Relaxed structures from a DFT study of interstitial C in C (Fd-3m)

They can include metastable forms and reference structures, such as a clean host or a free molecule. Learned potentials proposed many of the starting structures, and made any amorphous part.

A periodic cell (C217, charge -2), relaxed in HSE06:
217
Lattice="0 0 10.6793 0 -10.6793 0 10.6793 0 0" pbc="T T T"
C 0.443 -10.234 0.448
C 4.006 -10.246 0.436
C 2.23 -8.461 0.45
C 0.447 -6.676 0.443
C 7.562 -6.668 0.441
C 2.223 -4.897 0.443
C 5.786 -4.879 0.427
C 9.347 -4.895 0.438
C 0.445 -3.115 0.443
C 4 -3.115 0.435
C 7.57 -3.116 0.433
C 5.781 -1.357 0.42
C 2.222 -1.335 0.442
C 9.345 -1.333 0.447
C 7.558 -10.226 0.456
C 5.783 -8.452 0.451
C 9.338 -8.45 0.451
C 4.009 -6.678 0.452
C 3.118 -9.351 1.338
C 10.228 -9.343 1.34
C 1.338 -7.567 1.338
C 8.446 -7.556 1.345
C 3.115 -5.783 1.335
C 10.241 -5.783 1.328
C 6.674 -5.744 1.307
C 1.334 -4.007 1.332
C 4.891 -3.995 1.322
C 8.462 -3.989 1.318
C 3.107 -2.234 1.327
C 6.677 -2.234 1.318
C 10.236 -2.221 1.334
C 4.892 -0.498 1.291
C 1.33 -0.445 1.334
C 8.451 -0.444 1.337
C 6.649 -9.342 1.357
C 4.908 -7.563 1.351
C 5.759 -10.316 2.169
C 2.217 -10.246 2.226
C 9.332 -10.229 2.232
C 0.441 -8.454 2.228
C 4.021 -8.481 2.241
C 2.232 -6.678 2.228
C 9.351 -6.656 2.22
C 5.789 -6.595 2.199
C 0.449 -4.894 2.221
C 3.997 -4.872 2.216
C 7.578 -4.852 2.2
C 2.215 -3.115 2.22
C 5.783 -3.109 2.212
C 9.354 -3.111 2.219
C 3.992 -1.358 2.212
C 7.569 -1.357 2.214
C 0.441 -1.333 2.225
C 7.524 -8.425 2.272
C 4.824 -9.532 3.044
C 1.334 -9.344 3.116
C 8.431 -9.35 3.14
C 3.131 -7.563 3.128
C 10.225 -7.563 3.117
C 6.737 -7.314 3.089
C 1.333 -5.785 3.115
C 4.884 -5.731 3.103
C 8.505 -5.691 3.086
C 3.102 -3.995 3.111
C 6.679 -3.979 3.103
C 10.253 -3.991 3.114
C 1.323 -2.232 3.115
C 4.888 -2.234 3.108
C 8.468 -2.231 3.112
C 3.072 -0.498 3.112
C 6.686 -0.499 3.099
C 10.234 -0.444 3.12
C 7.641 -6.501 3.942
C 3.949 -10.316 3.979
C 7.618 -10.336 4.023
C 0.439 -10.229 4.01
C 5.746 -9.102 3.964
C 2.232 -8.452 4.003
C 9.315 -8.451 4.01
C 0.44 -6.677 4.005
C 3.98 -6.595 4.009
C 2.207 -4.879 4.006
C 9.374 -4.857 3.998
C 5.781 -4.846 4.001
C 0.45 -3.115 4.004
C 3.993 -3.109 4.003
C 7.574 -3.107 4.004
C 2.2 -1.357 4.001
C 5.784 -1.364 4.003
C 9.37 -1.357 4.013
C 6.025 -7.832 4.245
C 8.393 -7.519 4.822
C 6.671 -9.609 4.891
C 3.137 -9.342 4.869
C 10.218 -9.344 4.906
C 1.333 -7.565 4.895
C 10.225 -5.789 4.892
C 3.087 -5.744 4.894
C 6.684 -5.685 4.903
C 1.324 -4.003 4.895
C 4.884 -3.979 4.899
C 8.471 -3.983 4.897
C 3.098 -2.234 4.897
C 6.68 -2.232 4.9
C 10.254 -2.233 4.897
C 4.88 -0.499 4.906
C 8.5 -0.495 4.907
C 1.335 -0.444 4.895
C 4.87 -7.315 4.957
C 7.111 -8.199 5.331
C 4.052 -8.425 5.744
C 5.804 -10.336 5.838
C 2.236 -10.226 5.778
C 9.352 -10.248 5.814
C 0.437 -8.455 5.783
C 2.222 -6.668 5.782
C 9.307 -6.692 5.777
C 0.438 -4.902 5.786
C 3.981 -4.852 5.798
C 7.573 -4.853 5.793
C 2.213 -3.116 5.789
C 5.784 -3.107 5.794
C 9.357 -3.111 5.79
C 3.995 -1.357 5.789
C 7.58 -1.357 5.799
C 0.459 -1.341 5.791
C 5.723 -6.501 5.861
C 6.602 -7.519 6.613
C 4.92 -9.35 6.651
C 8.519 -9.421 6.739
C 1.339 -9.342 6.671
C 3.125 -7.556 6.666
C 10.215 -7.58 6.672
C 1.329 -5.789 6.676
C 8.447 -5.785 6.666
C 4.867 -5.691 6.725
C 3.099 -3.989 6.681
C 6.677 -3.983 6.691
C 10.235 -4.01 6.676
C 1.338 -2.227 6.676
C 4.892 -2.231 6.688
C 8.466 -2.232 6.685
C 6.687 -0.494 6.72
C 10.255 -0.46 6.675
C 3.118 -0.444 6.671
C 5.79 -8.451 7.535
C 7.557 -6.692 7.527
C 0.454 -10.236 7.568
C 4.013 -10.229 7.552
C 7.594 -10.248 7.571
C 9.343 -8.494 7.563
C 2.231 -8.45 7.557
C 0.436 -6.683 7.56
C 4.001 -6.656 7.571
C 2.218 -4.895 7.567
C 5.778 -4.857 7.593
C 9.343 -4.901 7.562
C 0.446 -3.118 7.566
C 4 -3.111 7.574
C 7.57 -3.111 7.577
C 5.794 -1.357 7.589
C 2.227 -1.333 7.565
C 9.352 -1.338 7.572
C 3.12 -9.343 8.447
C 6.686 -9.344 8.438
C 4.897 -7.563 8.444
C 8.452 -7.58 8.435
C 6.672 -5.789 8.445
C 10.251 -9.343 8.471
C 1.336 -7.568 8.454
C 3.109 -5.783 8.46
C 10.232 -5.791 8.451
C 1.332 -4.007 8.455
C 4.894 -3.991 8.473
C 8.456 -4.01 8.455
C 3.114 -2.221 8.455
C 6.677 -2.233 8.473
C 10.237 -2.228 8.456
C 8.456 -0.46 8.475
C 1.339 -0.444 8.455
C 4.9 -0.444 8.454
C 2.228 -10.234 9.342
C 5.79 -10.229 9.338
C 4.008 -8.454 9.34
C 7.564 -8.455 9.336
C 2.223 -6.676 9.346
C 5.785 -6.677 9.339
C 9.34 -6.683 9.335
C 0.443 -4.898 9.342
C 4.002 -4.894 9.348
C 7.566 -4.902 9.337
C 2.223 -3.115 9.344
C 5.785 -3.115 9.349
C 9.347 -3.118 9.345
C 0.446 -1.335 9.345
C 4.005 -1.333 9.34
C 9.348 -10.236 9.353
C 0.455 -8.46 9.354
C 7.572 -1.341 9.358
C 1.341 -9.344 10.24
C 4.897 -9.344 10.233
C 8.451 -9.342 10.238
C 3.118 -7.567 10.237
C 6.675 -7.565 10.232
C 10.234 -7.568 10.235
C 1.334 -5.788 10.233
C 4.896 -5.785 10.232
C 8.456 -5.789 10.228
C 3.112 -4.007 10.233
C 6.675 -4.003 10.223
C 10.236 -4.007 10.231
C 1.334 -2.225 10.233
C 4.896 -2.232 10.222
C 8.456 -2.227 10.237
C 3.114 -0.445 10.229
C 6.675 -0.444 10.234
C 10.235 -0.444 10.238

A periodic cell (C217), relaxed in HSE06:
217
Lattice="0 0 10.6793 0 -10.6793 0 10.6793 0 0" pbc="T T T"
C 3.966 -10.285 0.447
C 0.445 -10.235 0.443
C 2.225 -8.455 0.445
C 9.331 -8.459 0.426
C 0.443 -6.674 0.445
C 4.017 -6.67 0.426
C 2.223 -4.894 0.443
C 9.382 -4.844 0.447
C 0.457 -3.108 0.445
C 3.991 -3.103 0.448
C 7.569 -3.101 0.45
C 2.212 -1.342 0.445
C 5.779 -1.349 0.45
C 9.357 -1.347 0.448
C 7.578 -10.293 0.459
C 5.732 -8.677 0.497
C 7.616 -6.453 0.497
C 5.77 -4.836 0.459
C 3.109 -9.354 1.333
C 10.227 -9.342 1.332
C 1.334 -7.565 1.334
C 4.922 -7.587 1.306
C 8.426 -7.542 1.306
C 3.121 -5.787 1.332
C 10.239 -5.775 1.333
C 1.337 -4.006 1.337
C 4.884 -3.979 1.344
C 8.465 -3.979 1.346
C 3.104 -2.224 1.339
C 6.674 -2.225 1.343
C 10.244 -2.226 1.339
C 4.883 -0.471 1.346
C 8.464 -0.471 1.344
C 1.332 -0.444 1.337
C 6.665 -9.441 1.387
C 6.683 -5.688 1.387
C 2.221 -10.235 2.227
C 9.343 -10.237 2.224
C 0.441 -8.453 2.222
C 4.011 -8.461 2.217
C 7.546 -8.459 2.211
C 2.228 -6.676 2.222
C 5.802 -6.67 2.211
C 9.337 -6.669 2.217
C 0.448 -4.895 2.227
C 4.005 -4.893 2.224
C 2.222 -3.117 2.227
C 5.78 -3.103 2.237
C 9.352 -3.106 2.233
C 0.446 -1.333 2.227
C 3.996 -1.344 2.233
C 7.568 -1.347 2.237
C 5.781 -10.285 2.262
C 7.566 -4.844 2.262
C 4.895 -9.354 3.119
C 1.332 -9.344 3.114
C 8.451 -9.342 3.107
C 3.119 -7.568 3.11
C 6.674 -7.565 3.109
C 10.229 -7.562 3.11
C 1.337 -5.786 3.114
C 4.897 -5.787 3.107
C 8.453 -5.775 3.119
C 3.113 -4.007 3.116
C 6.676 -3.982 3.137
C 10.237 -4.005 3.118
C 1.334 -2.225 3.116
C 4.889 -2.224 3.124
C 8.459 -2.226 3.124
C 6.672 -0.468 3.137
C 3.111 -0.445 3.118
C 10.235 -0.443 3.116
C 0.445 -10.233 4.004
C 4.001 -10.235 4.008
C 7.563 -10.235 4.005
C 2.225 -8.455 4.003
C 5.784 -8.455 4.003
C 9.342 -8.453 4
C 0.443 -6.675 4.003
C 4.006 -6.676 4
C 7.564 -6.674 4.003
C 2.224 -4.896 4.004
C 5.785 -4.894 4.005
C 9.347 -4.895 4.008
C 0.446 -3.115 4.005
C 4.001 -3.117 4.006
C 7.565 -3.108 4.016
C 2.223 -1.335 4.005
C 5.783 -1.342 4.016
C 9.346 -1.333 4.006
C 3.114 -9.344 4.896
C 6.674 -9.344 4.894
C 10.234 -9.344 4.892
C 1.334 -7.565 4.894
C 4.895 -7.565 4.894
C 8.453 -7.565 4.894
C 3.114 -5.786 4.892
C 6.674 -5.786 4.894
C 10.234 -5.786 4.896
C 1.334 -4.006 4.894
C 4.892 -4.006 4.891
C 8.456 -4.006 4.897
C 3.112 -2.225 4.894
C 6.674 -2.225 4.894
C 10.236 -2.225 4.894
C 1.334 -0.444 4.894
C 4.892 -0.444 4.897
C 8.456 -0.444 4.891
C 2.224 -10.233 5.784
C 5.785 -10.235 5.783
C 9.347 -10.235 5.78
C 0.443 -8.455 5.785
C 4.006 -8.453 5.788
C 7.564 -8.455 5.785
C 2.225 -6.675 5.785
C 5.784 -6.674 5.785
C 9.342 -6.676 5.788
C 0.445 -4.896 5.784
C 4.001 -4.895 5.78
C 7.563 -4.894 5.783
C 2.223 -3.115 5.782
C 5.783 -3.108 5.772
C 9.346 -3.117 5.782
C 0.446 -1.335 5.782
C 4.001 -1.333 5.782
C 7.565 -1.342 5.772
C 8.453 -9.354 6.669
C 1.337 -9.344 6.674
C 4.897 -9.342 6.681
C 3.119 -7.562 6.678
C 6.674 -7.565 6.679
C 10.229 -7.568 6.678
C 1.332 -5.786 6.674
C 4.895 -5.775 6.669
C 8.451 -5.787 6.681
C 3.111 -4.005 6.67
C 6.672 -3.982 6.651
C 10.235 -4.007 6.672
C 1.334 -2.225 6.672
C 4.889 -2.226 6.664
C 8.459 -2.224 6.664
C 6.676 -0.468 6.651
C 3.113 -0.443 6.672
C 10.237 -0.445 6.67
C 7.566 -10.285 7.526
C 5.781 -4.844 7.526
C 0.448 -10.235 7.561
C 4.005 -10.237 7.564
C 2.228 -8.453 7.566
C 5.802 -8.459 7.577
C 9.337 -8.461 7.571
C 0.441 -6.676 7.566
C 4.011 -6.669 7.571
C 7.546 -6.67 7.577
C 2.221 -4.895 7.561
C 9.343 -4.893 7.564
C 0.446 -3.117 7.561
C 3.996 -3.106 7.555
C 7.568 -3.103 7.551
C 2.222 -1.333 7.561
C 5.78 -1.347 7.551
C 9.352 -1.344 7.555
C 6.683 -9.441 8.401
C 6.665 -5.688 8.401
C 4.883 -3.979 8.442
C 8.464 -3.979 8.444
C 3.104 -2.226 8.449
C 6.674 -2.225 8.445
C 10.244 -2.224 8.449
C 4.884 -0.471 8.444
C 8.465 -0.471 8.442
C 10.239 -9.354 8.455
C 3.121 -9.342 8.456
C 1.334 -7.565 8.454
C 8.426 -7.587 8.482
C 4.922 -7.542 8.481
C 3.109 -5.775 8.455
C 10.227 -5.787 8.456
C 1.332 -4.006 8.451
C 1.337 -0.444 8.451
C 5.77 -10.293 9.329
C 9.382 -10.285 9.341
C 2.223 -10.235 9.345
C 7.616 -8.677 9.291
C 0.443 -8.455 9.343
C 2.225 -6.674 9.343
C 5.732 -6.453 9.291
C 0.445 -4.894 9.345
C 3.966 -4.844 9.341
C 7.578 -4.836 9.329
C 2.212 -3.108 9.343
C 5.779 -3.101 9.338
C 9.357 -3.103 9.34
C 0.457 -1.342 9.343
C 3.991 -1.347 9.34
C 7.569 -1.349 9.338
C 4.017 -8.459 9.362
C 9.331 -6.67 9.362
C 4.841 -9.441 10.243
C 8.507 -9.441 10.224
C 1.334 -9.344 10.234
C 6.674 -8.212 10.234
C 3.12 -7.565 10.234
C 10.228 -7.565 10.234
C 6.674 -6.917 10.234
C 1.334 -5.786 10.234
C 4.841 -5.688 10.224
C 8.507 -5.688 10.243
C 3.092 -3.982 10.232
C 6.674 -3.973 10.234
C 10.256 -3.982 10.235
C 1.334 -2.225 10.234
C 4.885 -2.225 10.234
C 8.463 -2.225 10.234
C 3.092 -0.468 10.235
C 6.674 -0.477 10.234
C 10.256 -0.468 10.232

A periodic cell (C217), relaxed in HSE06:
217
Lattice="0 0 10.6793 0 -10.6793 0 10.6793 0 0" pbc="T T T"
C 0.446 -10.235 0.443
C 4.004 -10.235 0.443
C 7.562 -10.234 0.44
C 2.227 -8.457 0.44
C 5.785 -8.455 0.443
C 9.343 -8.455 0.443
C 0.444 -6.677 0.444
C 4.005 -6.674 0.445
C 7.567 -6.675 0.448
C 2.222 -4.898 0.446
C 9.345 -4.895 0.445
C 0.443 -3.115 0.445
C 7.567 -3.113 0.446
C 2.221 -1.336 0.448
C 5.783 -1.337 0.445
C 9.344 -1.334 0.444
C 5.785 -4.888 0.456
C 4.004 -3.123 0.456
C 3.115 -9.345 1.334
C 6.674 -9.345 1.334
C 10.234 -9.345 1.334
C 1.334 -7.566 1.331
C 4.894 -7.566 1.334
C 8.454 -7.566 1.336
C 3.112 -5.787 1.331
C 6.677 -5.787 1.336
C 10.234 -5.786 1.334
C 1.333 -4.005 1.334
C 4.894 -4.005 1.334
C 8.456 -4.005 1.334
C 3.112 -2.224 1.336
C 6.677 -2.224 1.331
C 10.234 -2.225 1.334
C 1.334 -0.445 1.336
C 4.894 -0.445 1.334
C 8.454 -0.445 1.331
C 2.227 -10.234 2.227
C 5.785 -10.235 2.225
C 9.343 -10.235 2.225
C 0.446 -8.455 2.225
C 4.004 -8.455 2.225
C 7.562 -8.457 2.227
C 2.221 -6.675 2.22
C 5.783 -6.674 2.223
C 9.344 -6.677 2.224
C 0.443 -4.895 2.222
C 4.004 -4.888 2.211
C 7.567 -4.898 2.222
C 2.222 -3.113 2.222
C 5.785 -3.123 2.211
C 9.345 -3.115 2.222
C 0.444 -1.334 2.224
C 4.005 -1.337 2.223
C 7.567 -1.336 2.22
C 1.339 -9.342 3.118
C 4.894 -9.345 3.119
C 8.45 -9.348 3.118
C 3.116 -7.556 3.108
C 6.672 -7.568 3.121
C 10.232 -7.566 3.113
C 1.331 -5.785 3.11
C 4.893 -5.762 3.091
C 8.456 -5.787 3.112
C 3.11 -4.006 3.104
C 6.679 -4.005 3.104
C 10.234 -4.005 3.112
C 1.333 -2.224 3.112
C 4.896 -2.249 3.091
C 8.458 -2.226 3.11
C 6.673 -0.455 3.108
C 3.117 -0.443 3.121
C 10.236 -0.445 3.113
C 0.448 -10.234 4.006
C 4.022 -10.24 4.017
C 7.557 -10.241 4.01
C 5.766 -8.451 4.017
C 9.34 -8.457 4.006
C 2.231 -8.449 4.01
C 0.441 -6.675 4.001
C 7.564 -6.673 4.004
C 4.002 -6.625 3.966
C 2.216 -4.887 3.995
C 5.788 -4.884 3.99
C 9.346 -4.898 4.001
C 0.443 -3.113 4.001
C 4.001 -3.127 3.99
C 7.573 -3.124 3.995
C 5.787 -1.386 3.966
C 2.225 -1.338 4.004
C 9.348 -1.336 4.001
C 4.885 -7.469 4.841
C 4.903 -0.542 4.841
C 6.646 -9.367 4.921
C 3.142 -9.323 4.921
C 10.234 -9.345 4.894
C 1.329 -7.556 4.895
C 8.447 -7.568 4.896
C 3.103 -5.76 4.882
C 6.684 -5.759 4.884
C 10.231 -5.787 4.891
C 1.325 -4.006 4.889
C 4.894 -4.005 4.884
C 8.464 -4.005 4.889
C 3.105 -2.252 4.884
C 6.686 -2.251 4.882
C 10.237 -2.224 4.891
C 8.459 -0.455 4.895
C 1.341 -0.443 4.896
C 5.837 -10.457 5.731
C 3.952 -8.233 5.731
C 2.237 -10.24 5.802
C 9.343 -10.235 5.783
C 0.446 -8.455 5.783
C 7.551 -8.451 5.802
C 9.345 -6.674 5.784
C 2.186 -6.625 5.781
C 5.799 -6.617 5.769
C 0.432 -4.888 5.783
C 3.999 -4.881 5.778
C 7.577 -4.884 5.78
C 2.211 -3.127 5.78
C 5.79 -3.129 5.778
C 9.356 -3.123 5.783
C 3.99 -1.394 5.769
C 7.602 -1.386 5.781
C 0.444 -1.337 5.784
C 4.894 -9.993 6.674
C 1.34 -9.345 6.673
C 8.448 -9.345 6.673
C 4.894 -8.697 6.673
C 10.234 -7.566 6.673
C 3.061 -7.469 6.664
C 6.727 -7.469 6.683
C 1.312 -5.762 6.672
C 4.894 -5.753 6.673
C 8.477 -5.762 6.675
C 3.105 -4.005 6.673
C 6.683 -4.005 6.673
C 10.234 -4.005 6.673
C 4.894 -2.258 6.673
C 1.312 -2.249 6.675
C 8.477 -2.249 6.672
C 3.062 -0.542 6.683
C 6.727 -0.542 6.664
C 10.234 -0.445 6.673
C 7.551 -10.24 7.545
C 2.237 -8.451 7.545
C 3.952 -10.457 7.616
C 0.446 -10.235 7.564
C 9.343 -8.455 7.564
C 5.837 -8.233 7.616
C 0.444 -6.674 7.563
C 3.99 -6.617 7.578
C 7.602 -6.625 7.566
C 2.211 -4.884 7.567
C 5.79 -4.881 7.569
C 9.356 -4.888 7.564
C 0.432 -3.123 7.564
C 3.999 -3.129 7.569
C 7.577 -3.127 7.567
C 2.186 -1.386 7.566
C 5.799 -1.394 7.578
C 9.345 -1.337 7.563
C 3.142 -9.367 8.425
C 6.646 -9.323 8.426
C 10.234 -9.345 8.453
C 1.341 -7.568 8.451
C 8.459 -7.556 8.452
C 4.903 -7.469 8.506
C 3.105 -5.759 8.463
C 6.686 -5.76 8.465
C 10.237 -5.787 8.456
C 1.325 -4.005 8.458
C 4.894 -4.005 8.462
C 8.464 -4.006 8.458
C 3.103 -2.251 8.465
C 6.684 -2.252 8.463
C 10.231 -2.224 8.456
C 1.329 -0.455 8.452
C 4.885 -0.542 8.506
C 8.447 -0.443 8.451
C 2.231 -10.241 9.336
C 5.766 -10.24 9.33
C 9.34 -10.234 9.341
C 0.448 -8.457 9.341
C 4.022 -8.451 9.33
C 7.557 -8.449 9.336
C 2.225 -6.673 9.343
C 9.348 -6.675 9.346
C 0.443 -4.898 9.346
C 9.346 -3.113 9.346
C 0.441 -1.336 9.346
C 7.564 -1.338 9.343
C 5.787 -6.625 9.381
C 4.001 -4.884 9.357
C 7.573 -4.887 9.352
C 2.216 -3.124 9.352
C 5.788 -3.127 9.357
C 4.002 -1.386 9.381
C 1.339 -9.348 10.229
C 4.894 -9.345 10.228
C 8.45 -9.342 10.229
C 3.117 -7.568 10.226
C 6.673 -7.556 10.238
C 10.236 -7.566 10.233
C 1.333 -5.787 10.235
C 8.458 -5.785 10.237
C 3.11 -4.005 10.243
C 6.679 -4.006 10.243
C 10.234 -4.005 10.235
C 1.331 -2.226 10.237
C 8.456 -2.224 10.235
C 3.116 -0.455 10.238
C 6.672 -0.443 10.226
C 10.232 -0.445 10.233
C 4.896 -5.762 10.256
C 4.893 -2.249 10.256

A periodic cell (C217, charge -1, net moment 1 μB), relaxed in HSE06:
217
Lattice="0 0 10.6793 0 -10.6793 0 10.6793 0 0" pbc="T T T"
C 0.444 -10.234 0.446
C 4.005 -10.242 0.435
C 7.563 -10.228 0.45
C 2.228 -8.458 0.447
C 5.784 -8.452 0.447
C 9.34 -8.451 0.447
C 0.447 -6.675 0.441
C 4.007 -6.676 0.448
C 7.562 -6.668 0.438
C 2.223 -4.896 0.441
C 5.785 -4.879 0.426
C 9.347 -4.894 0.436
C 0.445 -3.115 0.441
C 4.001 -3.114 0.435
C 7.57 -3.116 0.431
C 5.783 -1.353 0.421
C 2.222 -1.334 0.441
C 9.347 -1.334 0.444
C 3.116 -9.348 1.334
C 6.656 -9.343 1.346
C 10.23 -9.343 1.336
C 1.336 -7.565 1.335
C 4.907 -7.561 1.345
C 8.449 -7.557 1.339
C 3.114 -5.782 1.333
C 10.24 -5.782 1.326
C 6.675 -5.746 1.306
C 1.334 -4.006 1.33
C 4.891 -3.995 1.322
C 8.461 -3.99 1.317
C 3.107 -2.232 1.326
C 6.678 -2.234 1.317
C 10.237 -2.221 1.332
C 4.892 -0.49 1.295
C 1.331 -0.445 1.332
C 8.454 -0.445 1.334
C 5.771 -10.317 2.168
C 2.217 -10.242 2.224
C 9.337 -10.232 2.228
C 0.441 -8.453 2.225
C 4.016 -8.471 2.235
C 2.23 -6.676 2.225
C 9.352 -6.656 2.218
C 5.787 -6.602 2.196
C 0.449 -4.894 2.22
C 3.997 -4.873 2.215
C 7.577 -4.855 2.199
C 2.217 -3.114 2.219
C 5.783 -3.11 2.212
C 9.354 -3.112 2.218
C 3.993 -1.355 2.212
C 7.572 -1.358 2.211
C 0.443 -1.333 2.223
C 7.54 -8.427 2.256
C 4.82 -9.526 3.039
C 8.44 -9.35 3.132
C 1.332 -9.343 3.115
C 3.126 -7.561 3.125
C 10.226 -7.563 3.114
C 6.738 -7.335 3.082
C 1.332 -5.785 3.114
C 4.884 -5.736 3.102
C 8.502 -5.696 3.083
C 3.103 -3.995 3.11
C 6.678 -3.981 3.102
C 10.252 -3.991 3.112
C 1.325 -2.23 3.113
C 4.888 -2.234 3.107
C 8.468 -2.231 3.11
C 3.077 -0.49 3.11
C 6.689 -0.5 3.096
C 10.235 -0.444 3.117
C 7.642 -6.51 3.942
C 3.949 -10.317 3.989
C 7.62 -10.336 4.014
C 0.439 -10.229 4.008
C 5.748 -9.101 3.967
C 2.228 -8.452 4.003
C 9.319 -8.451 4.007
C 0.44 -6.676 4.003
C 3.977 -6.602 4.005
C 2.208 -4.879 4.004
C 9.372 -4.859 3.997
C 5.781 -4.849 4
C 0.45 -3.114 4.003
C 3.993 -3.11 4.002
C 7.573 -3.108 4.002
C 2.203 -1.353 4.002
C 5.784 -1.362 4.002
C 9.368 -1.355 4.01
C 6.036 -7.832 4.254
C 8.4 -7.519 4.823
C 6.687 -9.611 4.905
C 3.128 -9.343 4.875
C 10.219 -9.344 4.904
C 1.332 -7.565 4.894
C 10.225 -5.789 4.891
C 3.087 -5.746 4.893
C 6.683 -5.69 4.901
C 1.324 -4.003 4.894
C 4.884 -3.981 4.897
C 8.47 -3.984 4.895
C 3.099 -2.234 4.896
C 6.68 -2.232 4.899
C 10.252 -2.231 4.896
C 4.878 -0.5 4.907
C 8.498 -0.491 4.906
C 1.334 -0.444 4.894
C 4.864 -7.335 4.957
C 7.132 -8.206 5.351
C 5.796 -10.336 5.839
C 2.232 -10.228 5.781
C 9.352 -10.246 5.812
C 0.436 -8.455 5.783
C 4.037 -8.427 5.758
C 2.22 -6.668 5.781
C 9.31 -6.691 5.777
C 0.438 -4.901 5.784
C 3.981 -4.855 5.795
C 7.573 -4.855 5.791
C 2.213 -3.116 5.788
C 5.783 -3.108 5.792
C 9.356 -3.111 5.788
C 3.992 -1.358 5.791
C 7.579 -1.356 5.797
C 0.457 -1.341 5.79
C 5.723 -6.51 5.86
C 6.604 -7.519 6.618
C 4.914 -9.35 6.659
C 8.514 -9.417 6.733
C 1.337 -9.342 6.672
C 3.121 -7.557 6.667
C 10.216 -7.579 6.671
C 1.328 -5.788 6.675
C 8.447 -5.784 6.666
C 4.865 -5.696 6.721
C 3.099 -3.99 6.68
C 6.677 -3.984 6.688
C 10.235 -4.009 6.675
C 1.337 -2.227 6.675
C 4.891 -2.231 6.687
C 8.465 -2.232 6.684
C 6.687 -0.491 6.717
C 10.254 -0.459 6.674
C 3.115 -0.445 6.672
C 5.789 -8.451 7.538
C 7.558 -6.691 7.529
C 0.452 -10.237 7.567
C 4.009 -10.232 7.555
C 7.594 -10.246 7.571
C 2.229 -8.451 7.558
C 9.343 -8.491 7.561
C 0.435 -6.682 7.559
C 3.999 -6.656 7.57
C 2.217 -4.894 7.566
C 5.778 -4.859 7.59
C 9.342 -4.9 7.561
C 0.445 -3.117 7.565
C 3.999 -3.112 7.573
C 7.57 -3.111 7.575
C 5.792 -1.355 7.587
C 2.225 -1.334 7.565
C 9.352 -1.338 7.571
C 3.118 -9.343 8.448
C 6.686 -9.344 8.438
C 4.896 -7.563 8.444
C 8.452 -7.579 8.434
C 6.672 -5.789 8.444
C 10.231 -5.79 8.45
C 10.249 -9.343 8.468
C 1.334 -7.566 8.452
C 3.107 -5.782 8.459
C 1.332 -4.006 8.454
C 4.893 -3.991 8.47
C 8.456 -4.009 8.453
C 3.113 -2.221 8.455
C 6.677 -2.231 8.47
C 10.237 -2.228 8.455
C 8.456 -0.459 8.472
C 1.338 -0.444 8.454
C 4.899 -0.444 8.454
C 2.227 -10.234 9.342
C 5.79 -10.229 9.337
C 9.349 -10.237 9.35
C 4.007 -8.453 9.339
C 7.564 -8.455 9.334
C 2.222 -6.675 9.344
C 5.785 -6.676 9.337
C 9.34 -6.682 9.333
C 0.443 -4.898 9.341
C 4.001 -4.894 9.347
C 7.566 -4.901 9.336
C 2.223 -3.115 9.343
C 5.784 -3.114 9.347
C 9.347 -3.117 9.343
C 0.446 -1.335 9.344
C 4.004 -1.333 9.34
C 0.453 -8.459 9.351
C 7.572 -1.341 9.355
C 1.34 -9.344 10.238
C 4.896 -9.343 10.23
C 8.453 -9.342 10.234
C 3.117 -7.565 10.234
C 6.676 -7.565 10.229
C 10.234 -7.566 10.232
C 1.334 -5.786 10.231
C 4.895 -5.785 10.23
C 8.456 -5.788 10.226
C 3.112 -4.006 10.232
C 6.675 -4.003 10.222
C 10.236 -4.006 10.23
C 1.334 -2.225 10.232
C 4.895 -2.23 10.223
C 8.456 -2.227 10.235
C 3.113 -0.445 10.229
C 6.676 -0.444 10.231
C 10.236 -0.444 10.236
